Simulation summary

| formula | symmetry | theory | remark | enthalpy of formation [eV/atom] |
|---|---|---|---|---|
| Ni-Zn-Sn compound Ni₆ZnSn | P6̄m2 | optB88-vdW | doubtful: it includes the strain energy of another functional's geometry | -0.10 |
| magnesium zinc sulfide (MgZnS₂) | R3m | r2SCAN+D4 | doubtful: it includes the strain energy of another functional's geometry | -1.36 |
| BaTeBr₆ | C2/m | AM05 | doubtful: it includes the strain energy of another functional's geometry | -1.08 |
| Sr-Ni-Pt-Sn compound SrNiPtSn₂ | P4/nmm | OFR2 | doubtful: it includes the strain energy of another functional's geometry | -0.63 |
| In₅BP₃Sb₃ | P3m1 | SevenNet-0 (machine-learned potential) | - | 0.02 |
| MoCoCaSrO₆ | P4/n | GAM | doubtful: it includes the strain energy of another functional's geometry | -1.81 |
| magnesium copper oxide (MgCu₂O₃) | Cmmm | HSE | doubtful: it includes the strain energy of another functional's geometry | -0.98 |
| Mn-Co-Ni compound MnCo₄Ni₄ | I4/mmm | WC | doubtful: it includes the strain energy of another functional's geometry | 0.01 |
| Ta15Ru | Pm-3m | PET-OMat-S (machine-learned potential) | - | -0.07 |
| lanthanum cobalt arsenide (LaCoAs) | I4₁md | OFR2 | - | -0.93 |
| zirconium tantalum chromium nitride (ZrTa₃CrN₅) | R3m | GGA-PBEsol | - | -1.16 |
| Nb-Mo-Ru compound Nb₃MoRu₂ | P4/mmm | HSE | doubtful: it includes the strain energy of another functional's geometry | -0.36 |
| GaIn₇N₅Sb₃ | R3m | vdW-DF | doubtful: it includes the strain energy of another functional's geometry | 0.17 |
| Mg-Ir-Ag-In compound MgIrAgIn | P4̄2m | SCAN+rVV10 | doubtful: it includes the strain energy of another functional's geometry | -0.23 |
| molybdenum palladium sulfide (MoPdS₄) | P2₁/c | optB88-vdW | doubtful: it includes the strain energy of another functional's geometry | -0.51 |
| Ti-Fe-In compound TiFe₂In | P4/mmm | r²SCAN | doubtful: it relaxed to a cell whose proportions differ from the given one's by over 8% | 0.01 |